Simulation summary

Hf2SSeTe2 (space group Cm), -2% biaxial strain in the (100) plane; PBE+D3(BJ); mean atomic volume: 25.4 Å³ per atom
Ta2WTiSi4 (space group Pmm2); TPSS (remark: doubtful: it includes the strain energy of another functional's geometry); ΔE_f: -0.31 eV per atom
elemental sulfur (S) (space group P3121, trigonal); r²SCAN+D3(BJ); minimum optical phonon frequency ω_min at the Γ point (imaginary modes negative): 122.8 1/cm
CrB-type nickel monoboride; PBEsol; density of states N(E) averaged over approximately E_F ± 0.2 eV: 0.282 states/eV per atom; average Fermi velocity: 4.810 10⁵ m/s
Pt4CoAl3 (space group P3m1, trigonal), with the lattice vectors of Rh4CoAl3; r²SCAN; calculated energy band gap: 0.00 eV
Dion–Jacobson rubidium lanthanum tantalate, +2% (110) biaxial strain; HSE06@PBE; calculated smallest direct gap: 4.316 eV
LiPtCu (space group Imma); PBEsol; Debye temperature from elastic constants: 328.0 K
Li2NbBiSe6 (space group R-3); WC; density of states N(E) averaged over approximately E_F ± 0.2 eV: 0.645 states/eV per atom
4H-zinc monosulfide (space group P63mc, hexagonal), +0.8% (0001) biaxial strain; MACE-MPA-0+D3(BJ) (machine-learned potential); total energy per atom referenced to zero strain: 1.230 meV/atom; average in-plane stress (σ_xx + σ_yy)/2 (tensile > 0): 1.243 GPa
Y2InGaO6 (space group P-6m2), at 3 GPa; LDA; mean atomic volume: 12.7 Å³ per atom
L12 LaPd3; r²SCAN+SOC; calculated energy band gap: 0.00 eV [measured: band gap = 0 eV (a metal, no gap)]
strontium diiodide (SrI2) (space group Pnma, orthorhombic); PBEsol; calculated energy band gap: 3.57 eV